An In atom (bonded to 6 O; to 5 O without the defect; 3.02 Å from the defect) at an O vacancy with two H 3.5 and 4.1 Å away (charge 0; as two H on metals; the missing O was bonded to 1 In and 2 Ga; the metals nearest to the vacant site are Ga at 2.0 Å, In at 2.0 Å, Ga at 2.3 Å, In at 3.0 Å and In at 3.5 Å) in amorphous InGaO_x (In/Ga = 1/2) was studied in DFT-r2SCAN (remark: not checked against measurements; a learned potential made the glass; with the core hole its sign may differ), where its initial-state In 1s binding energy relative to the average for indium in the defect-free film equals -0.13 eV and its In 1s BE shift (initial state only, same atom, defective minus pristine) equals -0.21 eV.

An O atom (bonded to 1 In and 3 Zn; 3.94 Å from the defect) at interstitial H (charge -1; as H on metal; nearest metals Zn at 1.6 Å, In at 2.0 Å, Zn at 2.4 Å, Zn at 2.6 Å and Zn at 3.2 Å) in amorphous In-Ga-Zn oxide (In:Ga:Zn = 5:1:6) was studied in DFT-r2SCAN (remark: not checked against measurements; a learned potential made the glass; usually not the lowest form at this charge; includes a lasting rearrangement of the glass; without the cell's charged background, about 0.2 eV higher per unit of positive charge; with the core hole its sign may differ), where its initial-state O 1s binding energy relative to the average for oxygen in the defect-free film equals -0.28 eV and its O 1s BE shift (initial state only, same atom, defective minus pristine) equals -0.03 eV.

the reaction CH3CH(CH3)OH* → CH3CH(CH2)OH* + H* on Ir(111) precovered with 1.9 hfac per nm² (1.61 nm² cell, hfac: hexafluoroacetylacetonate) was studied in RPBE//rev-vdW-DF2 (remark: the clean surface's cell may differ in width), where its TS energy shift, covered minus clean surface, gas-referenced equals 0.57 eV.

A free-standing 0.68 nm thick (100) film of hafnium(III) nitride (HfN) (Fm-3m) (number of atomic layers: 3, T: 300 K, transport axis: [011]) was studied in RPBE on rescaled r²SCAN geometries (remark: not checked against measurements), where its width-normalised Sharvin conductance GSh/W equals 8.37 G₀/nm, its area-specific ballistic conductance G_bal/A equals 0.949 ×10¹⁵ S/m², its conductance per unit cross section relative to bulk in the ballistic limit equals 0.839 and its conductivity ratio σ/σ_bulk assuming equal, constant relaxation times equals 0.692.